With HSE06 hybrid DFT, we obtain for Mg3Si4O10(OH)2 (No. 2) a calculated smallest direct gap of 7.30 eV.
With r²SCAN+rVV10, we obtain for the (0 0 1) surface plane of Ba3(PSe4)(PO4) (No. 2) a surface formation energy of 0.31 J m-2.